Relaxed structures from a DFT study of Mo at the coincidence interface of Cu(111) with N-terminated WC-type TaN(0001)

They can include metastable forms and reference structures, such as a clean host or a free molecule. Learned potentials proposed many of the starting structures, and made any amorphous part.

A periodic cell (Cu83MoN36Ta27), relaxed in r2SCAN with the first 30 atoms held:
147
Lattice="7.5849 4.3791 0 -7.5849 4.3791 0 0 0 23.9352" pbc="T T T"
Ta 0.839 1.458 19.832
Ta -1.682 2.921 19.832
Ta 3.375 2.921 19.832
Ta -4.218 4.385 19.832
Ta 0.839 4.386 19.832
Ta 5.896 4.386 19.832
Ta -1.69 5.837 19.832
Ta 3.367 5.837 19.832
Ta 0.846 7.3 19.832
N -3.373 2.922 20.979
N 1.684 2.921 20.979
N -0.844 7.301 20.979
N -0.844 1.462 21.097
N -5.901 4.381 21.088
N -0.844 4.381 21.088
N 4.212 4.381 21.088
N -3.372 5.841 21.097
N 1.684 5.841 21.097
Cu 0.449 0.778 22.65
Cu -0.899 2.923 22.65
Cu 4.158 2.923 22.65
Cu -4.611 5.063 22.65
Cu 0.446 5.063 22.65
Cu 5.502 5.063 22.65
Cu -2.079 5.157 22.65
Cu 2.977 5.157 22.65
Cu 1.63 7.302 22.65
Cu -3.373 2.922 22.855
Cu 1.684 2.921 22.855
Cu -0.844 7.301 22.855
Cu -2.14 2.245 0.842
Cu 2.915 2.247 0.843
Cu 0.356 2.272 0.829
Cu -5.942 4.456 0.764
Cu -3.399 4.471 0.821
Cu -0.885 4.456 0.765
Cu 1.659 4.473 0.821
Cu 4.171 4.456 0.765
Cu 6.715 4.471 0.822
Cu 0.385 6.624 0.843
Cu -2.173 6.652 0.828
Cu 2.884 6.653 0.829
Cu -0.921 1.611 2.889
Cu 1.6 1.608 2.868
Cu -4.723 3.81 2.861
Cu -2.182 3.803 2.865
Cu 0.336 3.809 2.858
Cu 2.876 3.805 2.867
Cu 5.392 3.808 2.861
Cu -3.452 5.991 2.887
Cu -0.931 5.987 2.868
Cu 1.606 5.992 2.888
Cu 4.129 5.988 2.867
Cu 0.347 8.181 2.867
Cu 0.31 0.955 4.924
Cu -0.958 3.146 4.924
Cu 1.569 3.147 4.92
Cu 4.095 3.145 4.929
Cu -3.495 3.15 4.918
Cu -4.756 5.338 4.924
Cu -2.23 5.335 4.926
Cu 0.299 5.338 4.915
Cu 2.832 5.34 4.927
Cu 5.357 5.339 4.919
Cu -0.965 7.524 4.922
Cu 1.569 7.526 4.934
Cu -2.274 2.494 6.968
Cu 0.273 2.479 6.985
Cu 2.792 2.482 6.995
Cu -6.046 4.681 6.98
Cu -3.54 4.689 6.982
Cu -1.006 4.682 6.955
Cu 1.524 4.685 6.958
Cu 4.063 4.678 6.961
Cu 6.59 4.687 6.955
Cu -2.27 6.858 6.994
Cu 0.266 6.865 6.982
Cu 2.793 6.87 7.005
Cu -1.074 1.865 9.02
Cu -2.313 4.046 9.004
Cu 0.206 4.033 8.983
Cu 2.757 4.041 8.979
Cu 5.321 4.031 8.997
Cu -1.019 6.192 9.044
Cu 0.232 8.416 8.995
Cu 1.504 1.804 9.097
Cu -4.817 4.045 9.068
Cu -3.599 6.231 9.119
Cu 1.482 6.205 9.067
Cu 4.031 6.179 9.058
Cu 1.436 3.438 10.92
Cu 0.065 1.195 11
Cu -3.558 3.334 10.993
Cu 4.029 3.519 10.985
Cu -1.038 7.692 10.988
Cu 1.444 7.766 11.023
Cu -1.073 3.415 11.054
Cu -2.322 5.575 11.058
Cu 2.717 5.605 11.101
Cu 5.276 5.557 11.241
Cu 0.225 5.544 11.253
Mo -4.946 5.698 11.751
N -0.811 1.422 12.774
N 1.743 2.848 12.76
N -3.349 2.89 12.839
N -5.86 4.297 12.783
N -0.819 4.346 12.772
N 4.238 4.342 12.777
N -3.298 5.77 12.796
N 1.713 5.801 12.779
N -0.815 7.263 12.825
Ta 0.861 1.42 14.042
Ta -1.648 2.89 13.996
Ta 3.409 2.891 14.048
Ta 0.869 4.345 14.008
Ta 5.927 4.34 13.996
Ta -1.637 5.801 14.036
Ta 3.387 5.8 14.003
Ta 0.863 7.246 14.031
Ta -4.176 4.323 14.088
N -0.825 1.435 15.497
N -3.347 2.886 15.514
N 1.711 2.885 15.51
N -5.878 4.359 15.527
N -0.819 4.351 15.499
N 4.233 4.356 15.5
N -3.357 5.813 15.53
N 1.703 5.808 15.5
N -0.824 7.275 15.506
Ta 0.855 1.441 16.929
Ta -1.67 2.9 16.922
Ta 3.386 2.902 16.931
Ta -4.198 4.358 16.942
Ta 0.858 4.358 16.921
Ta 5.913 4.362 16.921
Ta -1.671 5.821 16.929
Ta 3.384 5.819 16.924
Ta 0.856 7.28 16.928
N -0.836 1.45 18.343
N -3.361 2.904 18.34
N 1.693 2.909 18.339
N -5.893 4.369 18.348
N -0.834 4.368 18.342
N 4.223 4.37 18.343
N -3.363 5.83 18.349
N 1.693 5.827 18.343
N -0.835 7.29 18.338

A periodic cell (Cu83MoN36Ta27), relaxed in r2SCAN with the first 30 atoms held:
147
Lattice="7.5849 4.3791 0 -7.5849 4.3791 0 0 0 23.9352" pbc="T T T"
Ta 0.839 1.458 19.832
Ta -1.682 2.921 19.832
Ta 3.375 2.921 19.832
Ta -4.218 4.385 19.832
Ta 0.839 4.386 19.832
Ta 5.896 4.386 19.832
Ta -1.69 5.837 19.832
Ta 3.367 5.837 19.832
Ta 0.846 7.3 19.832
N -3.373 2.922 20.979
N 1.684 2.921 20.979
N -0.844 7.301 20.979
N -0.844 1.462 21.097
N -5.901 4.381 21.088
N -0.844 4.381 21.088
N 4.212 4.381 21.088
N -3.372 5.841 21.097
N 1.684 5.841 21.097
Cu 0.449 0.778 22.65
Cu -0.899 2.923 22.65
Cu 4.158 2.923 22.65
Cu -4.611 5.063 22.65
Cu 0.446 5.063 22.65
Cu 5.502 5.063 22.65
Cu -2.079 5.157 22.65
Cu 2.977 5.157 22.65
Cu 1.63 7.302 22.65
Cu -3.373 2.922 22.855
Cu 1.684 2.921 22.855
Cu -0.844 7.301 22.855
Cu -2.103 2.173 0.837
Cu 0.4 2.199 0.837
Cu 2.954 2.17 0.837
Cu -5.903 4.383 0.77
Cu -3.355 4.399 0.836
Cu -0.844 4.38 0.77
Cu 1.699 4.399 0.837
Cu 4.214 4.384 0.77
Cu 6.756 4.397 0.836
Cu -2.13 6.579 0.837
Cu 0.427 6.551 0.837
Cu 2.927 6.577 0.838
Cu -0.844 1.466 2.89
Cu 1.684 1.461 2.879
Cu -4.643 3.664 2.869
Cu -2.102 3.657 2.877
Cu 0.421 3.661 2.878
Cu 2.963 3.659 2.868
Cu 5.476 3.658 2.88
Cu -3.372 5.845 2.902
Cu -0.847 5.833 2.869
Cu 1.685 5.845 2.903
Cu 4.209 5.84 2.878
Cu 0.427 8.033 2.876
Cu 0.425 0.738 4.931
Cu -3.381 2.939 4.929
Cu -0.837 2.931 4.931
Cu 1.706 2.938 4.928
Cu 4.223 2.933 4.949
Cu -4.636 5.122 4.949
Cu -2.103 5.114 4.949
Cu 0.424 5.113 4.947
Cu 2.959 5.121 4.947
Cu 5.481 5.119 4.933
Cu -0.837 7.29 4.929
Cu 1.687 7.312 4.946
Cu -2.119 2.214 6.972
Cu 0.446 2.208 6.972
Cu 2.969 2.207 7.014
Cu -5.902 4.395 6.998
Cu -3.38 4.399 7.014
Cu -0.839 4.381 6.998
Cu 1.7 4.399 7.009
Cu 4.227 4.394 7
Cu 6.745 4.368 6.973
Cu -2.103 6.564 7.014
Cu 0.43 6.565 7.009
Cu 2.941 6.583 7.009
Mo -0.842 1.469 9.09
Cu 1.733 1.452 9.069
Cu 5.442 3.629 9.07
Cu -4.649 3.655 9.069
Cu -2.11 3.708 9.069
Cu 0.426 3.694 9.056
Cu 2.957 3.675 9.07
Cu -3.368 5.848 9.124
Cu -0.828 5.836 9.069
Cu 1.688 5.849 9.12
Cu 4.185 5.832 9.056
Cu 0.455 8.02 9.057
Cu -3.348 2.906 10.989
Cu 1.656 2.919 10.989
Cu -0.834 7.338 10.989
Cu 0.469 0.769 11.224
Cu 4.128 2.912 11.197
Cu -0.892 2.952 11.223
Cu -4.578 5.049 11.197
Cu 0.448 5.095 11.194
Cu 2.959 5.148 11.194
Cu 5.483 5.061 11.226
Cu -2.073 5.199 11.197
Cu 1.656 7.295 11.195
N -0.843 1.464 12.769
N -5.898 4.386 12.757
N -0.846 4.384 12.757
N 4.215 4.381 12.758
N -3.372 5.843 12.768
N 1.685 5.843 12.762
N -3.371 2.931 12.87
N 1.691 2.919 12.87
N -0.85 7.299 12.87
Ta 0.843 1.459 14.019
Ta -1.683 2.925 14.019
Ta 3.376 2.923 14.021
Ta -4.216 4.387 14.021
Ta 0.841 4.385 14.016
Ta 5.896 4.384 14.019
Ta -1.689 5.838 14.022
Ta 3.37 5.839 14.016
Ta 0.846 7.303 14.016
N -0.843 1.463 15.51
N -3.373 2.922 15.512
N 1.686 2.924 15.512
N -5.9 4.381 15.505
N -0.842 4.382 15.505
N 4.212 4.383 15.505
N -3.372 5.842 15.508
N 1.685 5.842 15.505
N -0.842 7.3 15.512
Ta 0.842 1.463 16.926
Ta -1.687 2.922 16.926
Ta 3.37 2.922 16.926
Ta -4.215 4.382 16.926
Ta 0.842 4.382 16.925
Ta 5.899 4.382 16.926
Ta -1.686 5.842 16.926
Ta 3.371 5.842 16.925
Ta 0.842 7.301 16.925
N -0.844 1.462 18.345
N -3.372 2.922 18.339
N 1.684 2.922 18.339
N -5.901 4.382 18.344
N -0.844 4.381 18.344
N 4.213 4.382 18.344
N -3.372 5.842 18.345
N 1.685 5.841 18.344
N -0.844 7.301 18.339

A periodic cell (Cu83MoN36Ta27), relaxed in r2SCAN with the first 30 atoms held:
147
Lattice="7.5849 4.3791 0 -7.5849 4.3791 0 0 0 23.9352" pbc="T T T"
Ta 0.839 1.458 19.832
Ta -1.682 2.921 19.832
Ta 3.375 2.921 19.832
Ta -4.218 4.385 19.832
Ta 0.839 4.386 19.832
Ta 5.896 4.386 19.832
Ta -1.69 5.837 19.832
Ta 3.367 5.837 19.832
Ta 0.846 7.3 19.832
N -3.373 2.922 20.979
N 1.684 2.921 20.979
N -0.844 7.301 20.979
N -0.844 1.462 21.097
N -5.901 4.381 21.088
N -0.844 4.381 21.088
N 4.212 4.381 21.088
N -3.372 5.841 21.097
N 1.684 5.841 21.097
Cu 0.449 0.778 22.65
Cu -0.899 2.923 22.65
Cu 4.158 2.923 22.65
Cu -4.611 5.063 22.65
Cu 0.446 5.063 22.65
Cu 5.502 5.063 22.65
Cu -2.079 5.157 22.65
Cu 2.977 5.157 22.65
Cu 1.63 7.302 22.65
Cu -3.373 2.922 22.855
Cu 1.684 2.921 22.855
Cu -0.844 7.301 22.855
Cu -2.097 2.173 0.832
Cu 0.399 2.197 0.836
Cu 2.953 2.174 0.834
Cu -5.899 4.383 0.77
Cu -3.356 4.4 0.835
Cu -0.845 4.384 0.77
Cu 1.703 4.401 0.834
Cu 4.215 4.383 0.771
Cu 6.757 4.399 0.836
Cu 0.428 6.549 0.833
Cu -2.129 6.579 0.836
Cu 2.928 6.579 0.837
Cu -0.841 1.465 2.896
Cu 1.684 1.458 2.875
Cu -4.635 3.662 2.881
Cu -2.1 3.659 2.873
Cu 0.421 3.663 2.867
Cu 2.961 3.66 2.873
Cu 5.478 3.662 2.881
Cu -0.845 5.841 2.873
Cu 1.69 5.848 2.896
Cu 4.221 5.845 2.869
Cu -3.377 5.852 2.888
Cu 0.432 8.029 2.868
Cu 0.428 0.723 4.926
Cu -3.357 2.935 4.945
Cu -0.836 2.932 4.927
Cu 1.695 2.931 4.924
Cu 4.216 2.936 4.945
Cu -4.633 5.127 4.946
Cu -2.117 5.132 4.92
Cu 0.429 5.125 4.927
Cu 2.973 5.131 4.925
Cu 5.49 5.125 4.948
Cu -0.834 7.306 4.945
Cu 1.696 7.307 4.947
Cu -0.867 4.415 6.939
Cu -2.078 2.209 7.018
Cu 0.432 2.17 6.965
Cu 2.955 2.211 7.021
Cu -5.891 4.382 6.992
Cu -3.378 4.408 7.006
Cu 1.72 4.411 6.964
Cu 4.234 4.402 6.992
Cu 6.751 4.388 7.011
Cu -2.117 6.587 7.003
Cu 0.442 6.574 7.016
Cu 2.97 6.583 7.01
Mo 0.403 3.67 9.02
Cu -0.846 1.438 9.137
Cu 1.717 1.435 9.069
Cu -4.649 3.661 9.061
Cu -2.135 3.685 9.063
Cu 2.994 3.686 9.071
Cu 5.467 3.66 9.061
Cu 4.24 5.839 9.063
Cu -3.362 5.851 9.128
Cu -0.846 5.88 9.05
Cu 1.719 5.879 9.133
Cu 0.437 8.058 9.066
Cu -3.371 2.913 10.991
Cu 1.703 2.916 11.022
Cu -0.83 7.306 10.992
Cu 0.465 0.781 11.195
Cu -0.892 2.901 11.213
Cu 4.186 2.901 11.197
Cu 5.507 5.045 11.199
Cu -4.583 5.06 11.195
Cu -2.051 5.143 11.185
Cu 0.483 5.064 11.223
Cu 2.989 5.146 11.19
Cu 1.652 7.31 11.2
N -0.846 1.458 12.765
N -5.903 4.385 12.753
N -0.841 4.382 12.763
N 4.214 4.383 12.753
N -3.371 5.836 12.753
N 1.682 5.844 12.773
N -3.375 2.922 12.867
N 1.691 2.92 12.889
N -0.843 7.298 12.869
Ta 0.837 1.455 14.021
Ta -1.681 2.919 14.017
Ta 3.379 2.921 14.017
Ta -4.217 4.382 14.013
Ta 0.84 4.384 14.03
Ta 5.898 4.381 14.018
Ta -1.689 5.835 14.014
Ta 3.369 5.833 14.018
Ta 0.847 7.3 14.02
N -0.843 1.46 15.508
N -3.371 2.92 15.509
N 1.686 2.919 15.517
N -5.9 4.38 15.505
N -0.843 4.379 15.508
N 4.213 4.38 15.506
N -3.372 5.839 15.504
N 1.686 5.841 15.508
N -0.843 7.299 15.511
Ta 0.842 1.461 16.926
Ta -1.687 2.921 16.925
Ta 3.37 2.92 16.925
Ta -4.214 4.38 16.924
Ta 0.842 4.38 16.928
Ta 5.899 4.38 16.925
Ta -1.686 5.84 16.924
Ta 3.371 5.84 16.925
Ta 0.841 7.3 16.926
N -0.844 1.461 18.345
N -3.372 2.921 18.338
N 1.685 2.921 18.34
N -5.9 4.381 18.343
N -0.845 4.381 18.344
N 4.213 4.38 18.343
N -3.372 5.84 18.344
N 1.685 5.841 18.345
N -0.844 7.3 18.338

A periodic cell (Cu83MoN36Ta27, net moment 1.5 μB), relaxed in r2SCAN with the first 30 atoms held:
147
Lattice="7.5849 4.3791 0 -7.5849 4.3791 0 0 0 23.9352" pbc="T T T"
Ta 0.839 1.458 19.832
Ta -1.682 2.921 19.832
Ta 3.375 2.921 19.832
Ta -4.218 4.385 19.832
Ta 0.839 4.386 19.832
Ta 5.896 4.386 19.832
Ta -1.69 5.837 19.832
Ta 3.367 5.837 19.832
Ta 0.846 7.3 19.832
N -3.373 2.922 20.979
N 1.684 2.921 20.979
N -0.844 7.301 20.979
N -0.844 1.462 21.097
N -5.901 4.381 21.088
N -0.844 4.381 21.088
N 4.212 4.381 21.088
N -3.372 5.841 21.097
N 1.684 5.841 21.097
Cu 0.449 0.778 22.65
Cu -0.899 2.923 22.65
Cu 4.158 2.923 22.65
Cu -4.611 5.063 22.65
Cu 0.446 5.063 22.65
Cu 5.502 5.063 22.65
Cu -2.079 5.157 22.65
Cu 2.977 5.157 22.65
Cu 1.63 7.302 22.65
Cu -3.373 2.922 22.855
Cu 1.684 2.921 22.855
Cu -0.844 7.301 22.855
Cu -2.102 2.17 0.835
Cu 0.4 2.197 0.834
Cu 2.956 2.171 0.832
Cu -5.9 4.381 0.769
Cu -3.355 4.397 0.835
Cu -0.844 4.382 0.769
Cu 1.7 4.398 0.832
Cu 4.214 4.381 0.769
Cu 6.757 4.398 0.835
Cu 0.428 6.55 0.835
Cu -2.129 6.576 0.836
Cu 2.928 6.577 0.836
Cu -0.838 1.466 2.892
Cu 1.686 1.456 2.869
Cu -4.635 3.658 2.875
Cu -2.098 3.654 2.874
Cu 0.42 3.659 2.869
Cu 2.959 3.654 2.868
Cu 5.479 3.658 2.875
Cu -3.371 5.844 2.892
Cu -0.844 5.838 2.875
Cu 1.688 5.841 2.892
Cu 4.213 5.837 2.875
Cu 0.43 8.032 2.874
Cu 0.432 0.736 4.933
Cu -3.363 2.925 4.941
Cu -0.834 2.928 4.937
Cu 1.693 2.925 4.925
Cu 4.22 2.93 4.933
Cu -4.63 5.115 4.937
Cu -2.109 5.119 4.932
Cu 0.426 5.113 4.934
Cu 2.957 5.114 4.937
Cu 5.493 5.122 4.931
Cu -0.835 7.305 4.944
Cu 1.695 7.296 4.932
Cu -2.084 2.205 7.008
Cu 0.431 2.194 6.99
Cu 2.965 2.198 6.989
Cu -5.889 4.362 6.965
Cu -3.373 4.394 7.007
Cu -0.855 4.4 6.965
Cu 1.693 4.39 6.989
Cu 4.247 4.401 6.964
Cu 6.763 4.398 7.003
Cu -2.111 6.58 7.004
Cu 0.436 6.563 7.004
Cu 2.96 6.562 7.009
Cu 1.705 1.41 8.995
Cu 0.379 3.681 8.995
Cu 3.008 3.694 8.991
Cu 5.499 3.676 9.045
Cu -0.851 5.846 9.046
Cu 0.443 8.02 9.045
Cu -0.81 1.487 9.124
Cu -4.646 3.631 9.056
Cu -2.109 3.692 9.056
Cu 1.704 5.821 9.124
Cu 4.262 5.842 9.056
Cu -3.385 5.857 9.124
Cu -3.361 2.928 10.992
Mo 1.699 2.93 11.025
Cu -0.833 7.307 10.987
Cu 0.44 0.711 11.145
Cu 4.247 2.948 11.144
Cu 0.408 5.128 11.147
Cu -0.913 2.943 11.189
Cu -4.595 5.041 11.19
Cu 5.537 5.092 11.183
Cu -2.095 5.17 11.184
Cu 3.015 5.181 11.19
Cu 1.65 7.281 11.183
N -0.86 1.47 12.765
N -5.882 4.369 12.758
N -0.864 4.374 12.759
N 4.216 4.405 12.758
N -3.368 5.824 12.764
N 1.699 5.854 12.764
N -3.372 2.923 12.868
N 1.684 2.922 12.874
N -0.843 7.301 12.866
Ta 0.829 1.438 14.028
Ta -1.678 2.921 14.015
Ta 3.398 2.924 14.027
Ta -4.217 4.389 14.015
Ta 0.828 4.405 14.028
Ta 5.901 4.377 14.018
Ta -1.684 5.845 14.019
Ta 3.366 5.835 14.015
Ta 0.839 7.302 14.018
N -0.84 1.46 15.505
N -3.372 2.922 15.51
N 1.685 2.922 15.508
N -5.903 4.383 15.504
N -0.841 4.383 15.504
N 4.213 4.379 15.504
N -3.372 5.845 15.505
N 1.681 5.84 15.505
N -0.844 7.301 15.518
Ta 0.843 1.463 16.926
Ta -1.687 2.922 16.925
Ta 3.368 2.922 16.926
Ta -4.214 4.381 16.925
Ta 0.843 4.38 16.926
Ta 5.899 4.381 16.926
Ta -1.686 5.842 16.926
Ta 3.37 5.841 16.925
Ta 0.841 7.301 16.926
N -0.844 1.463 18.344
N -3.372 2.921 18.337
N 1.684 2.922 18.339
N -5.9 4.382 18.343
N -0.844 4.381 18.343
N 4.212 4.382 18.343
N -3.373 5.841 18.344
N 1.685 5.841 18.344
N -0.844 7.301 18.338

A slab (Cu84MoN36Ta27), relaxed in r2SCAN with the first 30 atoms held:
148
Lattice="7.5849 4.3791 0 -7.5849 4.3791 0 0 0 35.15" pbc="T T F"
Ta 0.838 1.462 13.418
Ta -1.683 2.925 13.418
Ta 3.374 2.925 13.418
Ta -4.218 4.389 13.418
Ta 0.839 4.39 13.418
Ta 5.895 4.39 13.418
Ta -1.69 5.841 13.418
Ta 3.366 5.841 13.418
Ta 0.846 7.304 13.418
N -3.373 2.926 14.565
N 1.684 2.925 14.565
N -0.845 7.305 14.565
N -0.845 1.466 14.683
N -5.901 4.385 14.675
N -0.845 4.385 14.675
N 4.212 4.385 14.675
N -3.373 5.845 14.683
N 1.684 5.845 14.683
Cu 0.448 0.782 16.236
Cu -0.899 2.927 16.236
Cu 4.157 2.927 16.236
Cu -4.612 5.067 16.236
Cu 0.445 5.067 16.236
Cu 5.502 5.067 16.236
Cu -2.08 5.161 16.236
Cu 2.977 5.161 16.236
Cu 1.629 7.306 16.236
Cu -3.373 2.926 16.441
Cu 1.684 2.925 16.441
Cu -0.845 7.305 16.441
Mo -0.002 0.006 5.51
N -0.849 1.473 6.331
N -5.892 4.385 6.33
N -0.849 7.297 6.331
N -3.389 2.898 6.451
N 1.664 2.891 6.47
N -0.813 4.385 6.451
N 4.252 4.385 6.47
N -3.389 5.873 6.451
N 1.664 5.879 6.47
Ta 3.374 2.917 7.471
Ta 0.831 4.385 7.471
Ta 3.374 5.853 7.471
Ta 0.853 1.486 7.646
Ta -1.704 2.955 7.556
Ta -4.182 4.385 7.556
Ta 5.873 4.385 7.646
Ta -1.704 5.816 7.556
Ta 0.853 7.284 7.646
N -0.841 1.46 9.094
N -3.367 2.936 9.102
N 1.681 2.921 9.108
N -5.908 4.385 9.094
N -0.857 4.385 9.102
N 4.218 4.385 9.108
N -3.367 5.835 9.101
N 1.68 5.85 9.108
N -0.841 7.311 9.095
Ta 0.842 1.469 10.52
Ta -1.688 2.927 10.504
Ta 3.369 2.925 10.499
Ta -4.215 4.385 10.504
Ta 0.84 4.385 10.499
Ta 5.895 4.385 10.52
Ta -1.688 5.845 10.504
Ta 3.37 5.846 10.499
Ta 0.842 7.302 10.52
N -0.845 1.466 11.935
N -3.374 2.924 11.921
N 1.686 2.929 11.923
N -5.901 4.385 11.934
N -0.843 4.385 11.926
N 4.207 4.385 11.928
N -3.374 5.847 11.927
N 1.686 5.841 11.929
N -0.845 7.305 11.929
Cu -5.9 4.385 18.298
Cu -0.844 4.385 18.298
Cu 4.213 4.385 18.298
Cu -2.101 2.176 18.365
Cu 0.4 2.201 18.366
Cu 2.955 2.175 18.366
Cu -3.356 4.402 18.365
Cu 1.7 4.402 18.365
Cu 6.757 4.402 18.365
Cu -2.129 6.58 18.366
Cu 0.427 6.555 18.365
Cu 2.928 6.58 18.366
Cu -0.842 1.467 20.435
Cu 1.683 1.459 20.411
Cu -4.638 3.662 20.411
Cu -2.099 3.657 20.411
Cu 0.418 3.662 20.411
Cu 2.958 3.657 20.411
Cu 5.475 3.661 20.411
Cu -3.371 5.846 20.435
Cu -0.845 5.838 20.411
Cu 1.686 5.846 20.435
Cu 4.212 5.838 20.411
Cu 0.429 8.037 20.411
Cu 0.426 0.737 22.486
Cu -3.367 2.927 22.473
Cu -0.839 2.93 22.486
Cu 1.689 2.927 22.473
Cu 4.218 2.93 22.486
Cu -4.634 5.116 22.486
Cu -2.103 5.116 22.486
Cu 0.423 5.116 22.486
Cu 2.954 5.116 22.486
Cu 5.48 5.116 22.486
Cu -0.839 7.306 22.473
Cu 1.689 7.309 22.486
Cu -2.103 2.199 24.548
Cu 0.427 2.199 24.548
Cu 2.954 2.199 24.548
Cu -3.366 4.387 24.548
Cu 1.69 4.387 24.548
Cu 6.747 4.387 24.548
Cu -2.101 6.578 24.548
Cu 0.425 6.578 24.548
Cu 2.956 6.578 24.548
Cu -5.895 4.388 24.551
Cu -0.838 4.388 24.551
Cu 4.218 4.388 24.551
Cu -0.835 1.47 26.608
Cu 1.693 1.47 26.609
Cu -4.628 3.659 26.609
Cu -2.1 3.659 26.609
Cu 0.429 3.659 26.609
Cu 2.957 3.659 26.609
Cu 5.486 3.659 26.609
Cu -3.364 5.849 26.608
Cu -0.835 5.849 26.609
Cu 1.693 5.849 26.608
Cu 4.221 5.849 26.609
Cu 0.429 8.038 26.609
Cu -3.364 2.929 28.65
Cu 1.693 2.929 28.65
Cu -2.1 5.119 28.65
Cu 2.957 5.119 28.65
Cu -0.836 7.308 28.65
Cu 0.428 0.74 28.65
Cu -0.836 2.929 28.65
Cu 4.221 2.929 28.65
Cu -4.628 5.118 28.65
Cu 0.428 5.119 28.65
Cu 5.485 5.119 28.65
Cu 1.692 7.308 28.65

A slab (Cu83MoN36Ta27), relaxed in r2SCAN with the first 30 atoms held:
147
Lattice="7.5849 4.3791 0 -7.5849 4.3791 0 0 0 35.15" pbc="T T F"
Ta 0.838 1.462 13.418
Ta -1.683 2.925 13.418
Ta 3.374 2.925 13.418
Ta -4.218 4.389 13.418
Ta 0.839 4.39 13.418
Ta 5.895 4.39 13.418
Ta -1.69 5.841 13.418
Ta 3.366 5.841 13.418
Ta 0.846 7.304 13.418
N -3.373 2.926 14.565
N 1.684 2.925 14.565
N -0.845 7.305 14.565
N -0.845 1.466 14.683
N -5.901 4.385 14.675
N -0.845 4.385 14.675
N 4.212 4.385 14.675
N -3.373 5.845 14.683
N 1.684 5.845 14.683
Cu 0.448 0.782 16.236
Cu -0.899 2.927 16.236
Cu 4.157 2.927 16.236
Cu -4.612 5.067 16.236
Cu 0.445 5.067 16.236
Cu 5.502 5.067 16.236
Cu -2.08 5.161 16.236
Cu 2.977 5.161 16.236
Cu 1.629 7.306 16.236
Cu -3.373 2.926 16.441
Cu 1.684 2.925 16.441
Cu -0.845 7.305 16.441
N -0.844 1.464 6.495
N -3.372 2.924 6.496
N 1.685 2.924 6.496
N -5.9 4.383 6.495
N -0.844 4.383 6.495
N 4.213 4.383 6.496
N -3.372 5.843 6.495
N 1.685 5.843 6.495
N -0.844 7.303 6.496
Ta 0.84 1.467 7.539
Ta -1.688 2.927 7.539
Ta 3.369 2.927 7.539
Ta -4.216 4.386 7.539
Ta 0.84 4.386 7.539
Ta 5.897 4.386 7.539
Ta -1.688 5.846 7.539
Ta 3.368 5.846 7.539
Ta 0.84 7.306 7.539
N -0.845 1.466 9.103
N -3.373 2.926 9.104
N 1.683 2.926 9.104
N -5.902 4.386 9.103
N -0.845 4.386 9.103
N 4.212 4.386 9.103
N -3.373 5.845 9.103
N 1.683 5.845 9.103
N -0.845 7.305 9.104
Ta 0.841 1.466 10.509
Ta -1.688 2.926 10.509
Ta 3.369 2.925 10.509
Ta -4.216 4.385 10.509
Ta 0.841 4.385 10.509
Ta 5.897 4.385 10.509
Ta -1.687 5.845 10.509
Ta 3.369 5.845 10.509
Ta 0.841 7.305 10.509
N -0.845 1.466 11.931
N -3.373 2.925 11.925
N 1.684 2.925 11.925
N -5.901 4.385 11.93
N -0.845 4.386 11.931
N 4.212 4.385 11.93
N -3.373 5.845 11.931
N 1.684 5.845 11.931
N -0.845 7.304 11.925
Cu -5.898 4.384 18.298
Cu -0.844 4.383 18.299
Cu 4.214 4.382 18.299
Cu -2.098 2.174 18.364
Cu 0.401 2.197 18.367
Cu 2.955 2.174 18.364
Cu -3.355 4.398 18.367
Cu 1.702 4.399 18.366
Cu 6.757 4.4 18.366
Cu -2.127 6.578 18.366
Cu 0.428 6.55 18.363
Cu 2.928 6.577 18.366
Cu -0.841 1.462 20.437
Cu 1.685 1.454 20.412
Cu -4.637 3.657 20.413
Cu -2.097 3.653 20.413
Cu 0.42 3.657 20.409
Cu 2.96 3.653 20.413
Cu 5.476 3.656 20.414
Cu -3.373 5.844 20.431
Cu -0.843 5.834 20.412
Cu 1.687 5.842 20.437
Cu 4.217 5.836 20.409
Cu 0.431 8.028 20.407
Cu 0.432 0.726 22.481
Cu -3.359 2.925 22.476
Cu -0.833 2.926 22.488
Cu 1.694 2.923 22.473
Cu 4.218 2.928 22.489
Cu -4.631 5.114 22.489
Cu -2.102 5.116 22.481
Cu 0.428 5.111 22.487
Cu 2.964 5.115 22.479
Cu 5.489 5.114 22.49
Cu -0.834 7.298 22.476
Cu 1.695 7.299 22.488
Cu 0.433 2.182 24.547
Cu -5.891 4.373 24.548
Cu -3.366 4.386 24.547
Cu 1.705 4.385 24.546
Cu 4.229 4.387 24.549
Cu 6.754 4.373 24.547
Cu -2.103 6.574 24.546
Cu 2.968 6.574 24.547
Cu -2.094 2.195 24.557
Cu 2.955 2.194 24.554
Cu -0.84 4.387 24.55
Cu 0.431 6.568 24.553
Cu -0.855 1.429 26.622
Cu 1.719 1.428 26.621
Cu -4.624 3.649 26.604
Cu -2.135 3.646 26.624
Cu 2.999 3.647 26.622
Cu 5.488 3.651 26.604
Cu -3.36 5.84 26.61
Cu 4.224 5.84 26.615
Cu -0.848 5.876 26.621
Cu 1.712 5.875 26.621
Cu 0.432 8.029 26.612
Mo 0.432 3.649 26.73
Cu 0.432 0.734 28.657
Cu -3.383 2.902 28.668
Cu 4.247 2.903 28.665
Cu -4.599 5.098 28.664
Cu -2.093 5.108 28.657
Cu 2.957 5.108 28.659
Cu 5.462 5.098 28.667
Cu -0.829 7.327 28.664
Cu 1.693 7.327 28.665
Cu -0.866 2.9 28.767
Cu 1.729 2.898 28.765
Cu 0.43 5.148 28.764
